First-principles data

We ran r2SCAN on an O atom (bonded to 1 In, 1 Ga and 1 Zn; 3.46 Å from the defect) at an O vacancy holding one H (charge -1; as H on metal; the missing O was bonded to 2 In and 1 Zn; nearest metals In at 1.9 Å, In at 2.0 Å, In at 2.6 Å, Ga at 3.2 Å and Ga at 3.3 Å) in a-InGaZnO4 obtained at a quenching rate of 270 K ps⁻¹ (remark: not checked against measurements; a learned potential made the glass; metals trap two of the electrons, and in HSE06 such forms are almost never as stable as charge +1; includes a lasting rearrangement of the glass; without the cell's charged background, about 0.2 eV higher per unit of positive charge; with the core hole its sign may differ) and found that its initial-state O 1s binding-energy shift (relative to its element's mean in the defect-free film) is 0.18 eV and its initial-state O 1s binding-energy shift (relative to the same atom without the defect) is 0.16 eV.